Calculated properties

## amorphous InGaZnO4 generated with a cooling rate of 3 K/ps, In atom (neighbours O at 2.11, 2.16, 2.17 and 2.25 Å; nearest metal Zn at 2.90 Å; 4.98 Å from the defect) with the most spin in its sphere at an O vacancy holding one H (charge 0; as H on metal; the missing O was bonded to 1 In, 1 Ga and 1 Zn; nearest metals Zn at 1.7 Å, In at 2.0 Å, Ga at 2.4 Å, Ga at 3.4 Å and Ga at 3.6 Å)
r2SCAN meta-GGA results
remark: not checked against measurements; a learned potential made the glass; this method's Ga and In couplings were 30 to 70% too small in two measured radicals; the isotropic part lacks core polarization; this form is never the stable one in HSE06
isotropic ¹¹⁵In HFCC: 2325 MHz
¹¹⁵In HFCC (smallest-magnitude principal component): 2258 MHz
middle eigenvalue of the In-115 hyperfine matrix (ordered by magnitude): 2266 MHz
strongest principal hyperfine coupling to the indium-115 nucleus: 2451 MHz